crystal, system, theory, remark, "log10 of the net rate per site in s⁻¹, ignoring competing reactions (250 °C)", "log10 of the net rate per site in s⁻¹, ignoring competing reactions (400 °C)", "log10 of the net rate per site in s⁻¹, ignoring competing reactions (550 °C)"
pristine (100) surface of TiN, "reaction [C6H5N]H* + MoF6 → [C6H5N]MoF5* + HF at a full inhibitor layer of aniline (bound by aniline → C6H6N* + ½ H2; 4.5 per nm²), less one molecule per cell,, 1.78 nm² slab cell, gas phase at 10 Pa", transition-state theory on r2SCAN+rVV10, "not checked against measurements; from a constrained structure, not a true saddle; the adsorbed precursor is ionized, so this holds only at about one per cell; the top may be a constrained point on the way into the layer; with estimated vibrations", 4.2, 4.1, 4.1